When Sc<sub>4</sub>CoAl<sub>3</sub> [P4/mmm] is calculated with DFT-r2SCAN, the 450 nm reflectance is 52 %, the 550 nm reflectance is 55 %, the 633 nm reflectance is 53 % and the 650 nm reflectance is 54 %.
We ran DFT-r2SCAN on Ca<sub>2</sub>IrZn<sub>3</sub>Ge<sub>4</sub> [P-4m2] and found that its optical dielectric constant (real part, 633 nm) is -2.9 and its imaginary relative permittivity (2nk) at 633 nm is 11.